Simulation summary

| Formula | Theory | Remark | Result |
|---|---|---|---|
| reaction Mo((CH3)3CN)(N(CH3)2)2* → Mo((CH3)3CN)(N(CH3)2)* + N(CH3)2* on Mo(110) | r2SCAN+rVV10//rev-vdW-DF2 | the same calculation in rev-vdW-DF2 missed its lab check | activation energy from the adsorbed reactant 0.60 eV |
| Zn(C2H5)F* → ZnF* + C2H5* on Ru(0001) | r2SCAN+rVV10//rev-vdW-DF2 | the same calculation in rev-vdW-DF2 missed its lab check; the saddle is mainly another motion than the bond's breaking | activation energy from the adsorbed reactant 0.13 eV; transition-state energy referenced to the vapor-phase reactant -1.74 eV |
| reaction Mo(N(CH3)2)2(NH3)* → Mo(N(CH3)2)2(NH2)* + H* on Mo/N-terminated β-Mo2N(001) | optB88-vdW//rev-vdW-DF2 | the same calculation in rev-vdW-DF2 missed its lab check; the barrier may be too low, as DFT didn't follow the whole path | activation energy from the adsorbed reactant 0.84 eV |
| bond scission of adsorbed NH2NH that gives NHNH* and H* on rhodium (211) | RPBE//rev-vdW-DF2 | - | activation energy from the adsorbed reactant 1.18 eV |